Simulation summary

r2SCAN+rVV10 predicts that a surface Hf atom (bonded to 6 O, and to O of the adsorbate; 1.2 Å below the adsorbate-free surface's top heavy atom) beside intact adsorbed acetic acid on clean monoclinic HfO2(001) surface (θ = 0.95 nm⁻²) (remark: the surface is metastable, as it has a lower form; at best metastable, as a reacted form is lower; a bond of the surface opens) has a shortest bond length Hf-O of 2.00 Å, a longest bond length Hf-O of 2.31 Å and a bond length Hf-O (to the adsorbate) of 2.27 Å.